When an O atom (in HO2; bonded to O, and to Hf of the surface) of reacted H2O2 (split into HO2 (on Hf) and H (on O)) on bare monoclinic HfO2(001) (coverage 0.95 per nm²) is calculated with r²SCAN ΔSCF on r²SCAN+rVV10 geometries (remark: its lab check passed, but had no case like this; the surface is metastable, as it has a lower form; other products may be lower; less sure, as electrons probably drifted into a level that the hole pulls down), the core-level O 1s binding energy (from the vacuum level of the adsorbate-free surface, calibrated to one measured line) is 537.97 eV, the core-level O 1s binding-energy shift (relative to the substrate's own line) is 1.92 eV and the final-state (screening) part of the O 1s shift (relative to the substrate's own line) is 0.58 eV.

We ran r²SCAN ΔSCF on r²SCAN+rVV10 geometries on an O atom (in Cl3OW; bonded to W) of reacted WOCl4 (split into Cl3OW (on Ir and O) and Cl (on Ir)) on Ir(111), with a quarter layer of O in fcc hollows (2×2) (coverage 0.98 per nm²) (remark: its lab check passed, but had no case like this; other products may be lower) and found that its core-level O 1s binding energy (from the Fermi level, calibrated to one measured line) is 530.33 eV.